* Bi$_4$Sb$_2$Te$_4$S$_5$, 2D slab: PBEsol ΔE$_{mix}$ vs. isostructural 2D Bi$_4$Sb$_2$Te$_9$ and 2D Bi$_4$Sb$_2$S$_9$ 36.52 meV per atom